Simulation summary

LDA run on In2Se (P63/mmc), (0001) surface, 22.5 Å film finished: vacuum work function = 3.78 eV
PBEsol run on Sc4Co2Cu (R-3m), (0001) facet, film 7.0 angstroms in thickness finished: vacuum work function = 2.85 eV
SG4 run on CaPtSn (P-62m), (10-10) surface, 6.4 Å film finished: vacuum work function = 2.63 eV
PBEsol run on InAlSe3, As at the Se position (next to 3 Al) in a sheet, doped with 8.33% arsenic (remark: doubtful) finished: vacuum work function = 6.14 eV
r2SCAN+rVV10 run on BaIrNiSi2 (I-4m2), (100) facet, film 8.0 angstroms in thickness finished: vacuum work function = 3.24 eV
LDA run on BaCoRhGe2 (I-4m2), (100) surface, 4.1 Å film finished: vacuum work function = 4.35 eV
HISS run on La2Sc, (110)-oriented film, approx. thickness 10 Å, Y instead of the outermost La finished: vacuum work function = 2.75 eV
vdW-DF2 run on Pd4Te (P-42_1c), (001) facet, film 14.4 angstroms in thickness finished: vacuum work function = 5.14 eV
PBEsol run on ZrTiS4, Nb at the Zr position in a sheet, 1 out of 6 (remark: doubtful) finished: vacuum work function = 5.57 eV
PBEsol run on NiAgCu3 (R3m), (11-20) surface, 5.2 Å film finished: vacuum work function = 4.48 eV
vdW-DF3-opt1 run on BaPtIn3 (P4/nmm), (100) facet, film 7.2 angstroms in thickness finished: vacuum work function = 3.81 eV
r²SCAN run on Pd2Ag7 (P-31m), (0001) surface, 6.9 Å film finished: vacuum work function = 4.55 eV
r²SCAN run on BaMgAg2In (I-4m2), (100) facet, film 4.5 angstroms in thickness finished: vacuum work function = 2.83 eV
HSE06 run on Ba3Pd2Ge4, (110) film, about 8 Å thick (on the ordered crystal's own axes), with Ni for the outermost Pd finished: vacuum work function = 3.10 eV
PBEsol run on ZrAuZn2 (Fm-3m), (110) facet, film 6.7 angstroms in thickness finished: vacuum work function = 4.29 eV
r²SCAN run on HfCuGe2 (P4/nmm), (101) facet, film 10.4 angstroms in thickness finished: vacuum work function = 4.92 eV
HSE06 run on ZrNiSi2 (Cmcm), (001) facet, film 3.8 angstroms in thickness finished: vacuum work function = 4.69 eV
vdW-DF-cx run on TiV3 (Cmcm), (001) facet, film 10.5 angstroms in thickness finished: vacuum work function = 4.62 eV
PBEsol run on TaVGe (P4/nmm), (100) facet, film 8.9 angstroms in thickness finished: vacuum work function = 4.35 eV
HSE06 run on TiGa2, (001)-oriented film, ca. 12 Å thick finished: vacuum work function = 4.07 eV
r2SCAN+D3(BJ)-ATM run on Ag3Sn (I4/mmm), (100) facet, film 4.2 angstroms in thickness (remark: doubtful: the k-mesh, or the interpolation on it, may be too coarse) finished: vacuum work function = 4.25 eV
r²SCAN run on Ti4Rh5Al (P4/mmm), (110) facet, film 8.2 angstroms in thickness finished: vacuum work function = 4.33 eV
HSE06 run on Y3Pd2 (P4/mbm), (100) facet, film 7.7 angstroms in thickness finished: vacuum work function = 3.10 eV
r²SCAN run on 211 MAX phase Ta2AlC, (11-20) facet, film 7.7 angstroms in thickness finished: vacuum work function = 3.79 eV